Q: What does transition-state theory with Eckart tunneling on CCSD(T)//ωB97X-D3(BJ) give for SiH2Cl2 + N2H4 → SiH2ClNHNH2 + HCl (gas-phase protonolysis) (remark: the same calculation in ωB97M-V missed its lab check on rates)?
A: The log10 of the rate constant in cm³ molecule⁻¹ s⁻¹ (100 °C, high-pressure limit) is -18.7, the log10 of the rate constant in cm³ molecule⁻¹ s⁻¹ (200 °C, high-pressure limit) is -17.8, the log10 of the rate constant in cm³ molecule⁻¹ s⁻¹ (300 °C, high-pressure limit) is -17.1 and the log10 of the rate constant in cm³ molecule⁻¹ s⁻¹ (400 °C, high-pressure limit) is -16.6.

Task: estimate the transition-state theory with Eckart tunneling on r2SCAN-D4//ωB97X-D3(BJ) result for the gas-phase reaction Hf(CH3)2Cp2 + HOSiH2OSiH2OH → Hf(OSiH2OSiH2OH)(CH3)2Cp + CpH (second reactant: a molecular model of a pair of neighbouring silanols; surface modeled: silica) (remark: not checked against measurements; a proton relay through the neighboring OH wasn't searched, and can be far lower; another of the model's groups binds in the highest saddle, which may lie too low; part of the path wasn't followed, so the barrier may be higher).
Answer: log10 of the rate constant in cm³ molecule⁻¹ s⁻¹ (100 °C, high-pressure limit) -20.7, log10 of the rate constant in cm³ molecule⁻¹ s⁻¹ (200 °C, high-pressure limit) -20.0, log10 of the rate constant in cm³ molecule⁻¹ s⁻¹ (300 °C, high-pressure limit) -19.5 and log10 of the rate constant in cm³ molecule⁻¹ s⁻¹ (400 °C, high-pressure limit) -19.1

Task: estimate the transition-state theory with Eckart tunneling on PBE0-D3(BJ)//ωB97X-D3(BJ) result for the homogeneous gas-phase CuCl + SiCl3 reaction producing a free copper atom plus SiCl4 (remark: not checked against measurements; in ωB97M-V at 300 °C it's limited by collisions, so only an upper bound; overstated, as the saddle lies below the reactants).
Answer: log10 of the rate constant in cm³ molecule⁻¹ s⁻¹ (100 °C, high-pressure limit) -9.5, log10 of the rate constant in cm³ molecule⁻¹ s⁻¹ (200 °C, high-pressure limit) -9.5, log10 of the rate constant in cm³ molecule⁻¹ s⁻¹ (300 °C, high-pressure limit) -9.5 and log10 of the rate constant in cm³ molecule⁻¹ s⁻¹ (400 °C, high-pressure limit) -9.5

Task: estimate the transition-state theory with Eckart tunneling on r2SCAN-D4//ωB97X-D3(BJ) result for gas-phase SiH4 activation by Pt(CH3)2(CO)2 through oxidative addition to yield PtH(SiH3)(CH3)2(CO)2 (remark: the same calculation in ωB97M-V missed its lab check on rates; may be far slower at low pressure).
Answer: log10 of the rate constant in cm³ molecule⁻¹ s⁻¹ (100 °C, high-pressure limit) -25.2, log10 of the rate constant in cm³ molecule⁻¹ s⁻¹ (200 °C, high-pressure limit) -22.7, log10 of the rate constant in cm³ molecule⁻¹ s⁻¹ (300 °C, high-pressure limit) -21.1 and log10 of the rate constant in cm³ molecule⁻¹ s⁻¹ (400 °C, high-pressure limit) -19.9